BaBe3O4 (P-62c, #190), start: HSE06 / G₀W₀@HSE06 / lowest direct QP gap from one-shot GW starting from HSE06 7.29 eV / minimum direct gap minus fundamental gap (G0W0 on HSE06) 0.11 eV